| Compound | Case | Method | Remark | Activation energy for reaction out of the adsorbed state from the Arrhenius equation at 250 °C [eV] | log10 of the rate constant from the adsorbed state in s⁻¹ at 250 °C | log kb (base 10, backward reaction, s⁻¹) at 250 °C | log10(forward TOF / s⁻¹) at 250 °C, without the back reaction |
|---|---|---|---|---|---|---|---|
| noncrystalline SiO₂ with a surface Si-CH₃ concentration of 4.1 per nm² | reaction BuSH → SBu* + H* (by S-H scission, opening one of the surface's Si-O bonds; BuSH = butanethiol), 1.45 nm² cell, gas at 10 Pa | transition-state theory on HSE06-D3(BJ)//r²SCAN+rVV10 | r2SCAN+rVV10 missed its lab check on sticking probabilities; may include the release of crowding strain; one patch of a glass that a learned potential made; the slab may have a lower form | 1.16 | 0.4 | 5.7 | -6.2 |